[r2SCAN+D3(BJ)] VMoSe3Te in Cm: calculated density = 6.677 g/cm^3, average nearest-neighbor distance ⟨dNN⟩ = 2.520 Å, unit-cell parameter a = 13.62 Å, unit-cell parameter b = 3.336 Å, unit-cell parameter c = 6.123 Å, conventional unit-cell parameter β = 113.9 degrees
[hybrid DFT (HSE06)] HfSi3C4 in P-43m, Imm2 order with 50% unlike pairs: calculated density = 5.559 g/cm^3, average nearest-neighbor distance ⟨dNN⟩ = 1.942 Å, unit-cell parameter a = 4.528 Å
[hybrid DFT (HSE06)] LiInGeSe4 in I-4: calculated density = 4.587 g/cm^3, average nearest-neighbor distance ⟨dNN⟩ = 2.435 Å, unit-cell parameter a = 5.808 Å, unit-cell parameter c = 10.95 Å, average distance from the Li site to its 4 nearest neighbors = 2.607 Å
[DFT-PBEsol] Sc4CoPt3 in Pmm2: calculated density = 9.766 g/cm^3, average nearest-neighbor distance ⟨dNN⟩ = 2.647 Å, unit-cell parameter a = 3.321 Å, unit-cell parameter b = 4.338 Å, unit-cell parameter c = 9.727 Å, average distance from the Pt site to its 9 nearest neighbors = 2.769 Å
[DFT (r2SCAN)] Ag2BiGaS4 in I-42m: calculated density = 5.264 g/cm^3, average nearest-neighbor distance ⟨dNN⟩ = 2.409 Å, unit-cell parameter a = 5.835 Å, unit-cell parameter c = 11.54 Å, average distance from the Bi site to its 4 nearest neighbors = 2.723 Å
[DFT (r2SCAN)] Au7Ni2In2 in Immm: calculated density = 14.82 g/cm^3, average nearest-neighbor distance ⟨dNN⟩ = 2.762 Å, unit-cell parameter a = 3.889 Å, unit-cell parameter b = 7.846 Å, unit-cell parameter c = 12.68 Å, average distance from the Ni site to its 12 nearest neighbors = 2.847 Å
[DFT (r2SCAN)] HfTaSi3C5 in Cm: calculated density = 6.912 g/cm^3, average nearest-neighbor distance ⟨dNN⟩ = 1.931 Å, unit-cell parameter a = 10.56 Å, unit-cell parameter b = 3.221 Å, unit-cell parameter c = 8.147 Å, conventional unit-cell parameter β = 119.2 degrees
[hybrid DFT (HSE06)] cubic perovskite KCdF3: calculated density = 3.988 g/cm^3, average nearest-neighbor distance ⟨dNN⟩ = 2.397 Å, unit-cell parameter a = 4.428 Å, average distance from the K site to its 12 nearest neighbors = 3.131 Å
[DFT (r2SCAN)] MoNi3 in P6_3/mmc: calculated density = 9.750 g/cm^3, average nearest-neighbor distance ⟨dNN⟩ = 2.512 Å, unit-cell parameter a = 5.028 Å, unit-cell parameter c = 4.232 Å, minimum nearest-neighbour distance for Mo = 2.514 Å
[hybrid DFT (HSE06)] CaAg2S2 in I4_1/amd: calculated density = 4.826 g/cm^3, average nearest-neighbor distance ⟨dNN⟩ = 2.484 Å, unit-cell parameter a = 5.914 Å, unit-cell parameter c = 12.59 Å, average distance from the Ca site to its 6 nearest neighbors = 2.927 Å
[DFT (r2SCAN)] TiMoN2 in P-3m1: calculated density = 7.253 g/cm^3, average nearest-neighbor distance ⟨dNN⟩ = 2.138 Å, unit-cell parameter a = 2.863 Å, unit-cell parameter c = 5.542 Å, average distance from the Ti site to its 6 nearest neighbors = 2.118 Å
[DFT (r2SCAN)] Mn2CoGa3 in P4/mmm: calculated density = 8.068 g/cm^3, average nearest-neighbor distance ⟨dNN⟩ = 2.562 Å, unit-cell parameter a = 2.740 Å, unit-cell parameter c = 10.36 Å, average distance from the Co site to its 12 nearest neighbors = 2.557 Å
[DFT (r2SCAN)] ScHfGa4 in F-43m: calculated density = 8.262 g/cm^3, average nearest-neighbor distance ⟨dNN⟩ = 2.762 Å, unit-cell parameter a = 7.391 Å, average distance from the Ga site to its 6 nearest neighbors = 2.613 Å
[DFT (r2SCAN)] Al3P2As in C2/m, C2/m configuration: calculated density = 3.605 g/cm^3, average nearest-neighbor distance ⟨dNN⟩ = 2.523 Å, unit-cell parameter a = 6.245 Å, unit-cell parameter b = 10.81 Å, unit-cell parameter c = 6.306 Å, conventional unit-cell parameter β = 109.6 degrees
[DFT (r2SCAN)] inverse perovskite La3InN, +3% (001) biaxial strain: calculated density = 6.398 g/cm^3, average nearest-neighbor distance ⟨dNN⟩ = 2.801 Å, smallest first-neighbour distance of lanthanum = 2.528 Å, largest La–ligand distance in the first coordination shell = 2.646 Å, ε⊥ (normal to the (001) plane) = -1.608 % [measured: unstrained La3InN (cubic, Pm-3m): density = 6.821 g/cm³ (calculated from X-ray lattice parameter)]
[DFT-PBEsol] MnPt2Pd8 in C2/m, ferromagnetic (001) planes stacked antiferromagnetically: calculated density = 13.48 g/cm^3, average nearest-neighbor distance ⟨dNN⟩ = 2.706 Å
[DFT (r2SCAN)] YLu2Ag3 in P4/mmm: calculated density = 9.277 g/cm^3, average nearest-neighbor distance ⟨dNN⟩ = 3.072 Å, unit-cell parameter a = 3.580 Å, unit-cell parameter c = 10.65 Å, average distance from the Ag site to its 14 nearest neighbors = 3.297 Å
[DFT-PBEsol] Cs2ScRuO6 in Fm-3m: calculated density = 6.204 g/cm^3, average nearest-neighbor distance ⟨dNN⟩ = 2.131 Å, unit-cell parameter a = 8.162 Å, average distance from the Cs site to its 12 nearest neighbors = 2.889 Å
[DFT (r2SCAN)] NiIn4 in Im-3m: calculated density = 7.540 g/cm^3, average nearest-neighbor distance ⟨dNN⟩ = 2.646 Å, unit-cell parameter a = 6.110 Å, average distance from the Ni site to its 8 nearest neighbors = 2.646 Å
[DFT (r2SCAN)] W2IrRh3Al2 in Cmmm: calculated density = 13.73 g/cm^3, average nearest-neighbor distance ⟨dNN⟩ = 2.603 Å, unit-cell parameter a = 5.660 Å, unit-cell parameter b = 13.97 Å, unit-cell parameter c = 5.645 Å
[DFT (r2SCAN)] Zn7Cu in Fmmm: calculated density = 7.853 g/cm^3, average nearest-neighbor distance ⟨dNN⟩ = 2.627 Å, unit-cell parameter a = 5.250 Å, unit-cell parameter b = 7.416 Å, average distance from the Zn site to its 12 nearest neighbors = 2.699 Å
[DFT-PBEsol] InF3 in R-3c, -1.5% biaxial strain in the (0001) plane: calculated density = 4.848 g/cm^3, average nearest-neighbor distance ⟨dNN⟩ = 2.084 Å, smallest first-neighbour distance of indium = 2.084 Å, largest In–ligand distance in the first coordination shell = 2.084 Å, ε⊥ (normal to the (0001) plane) = 0.979 % [measured: unstrained InF3 (hexagonal, R-3c): density = 4.39 g/cm³ (298 K)]
[DFT (r2SCAN)] CaAg2S4 in I4_1/a: calculated density = 4.284 g/cm^3, average nearest-neighbor distance ⟨dNN⟩ = 2.453 Å, unit-cell parameter a = 7.056 Å, unit-cell parameter c = 11.96 Å, average distance from the S site to its 2 nearest neighbors = 2.383 Å
[HSE06+D3] CSe2 in P4_2/mnm: calculated density = 2.649 g/cm^3, average nearest-neighbor distance ⟨dNN⟩ = 1.686 Å, unit-cell parameter a = 5.770 Å, unit-cell parameter c = 6.401 Å, mean first-shell distance at the Se site = 1.686 Å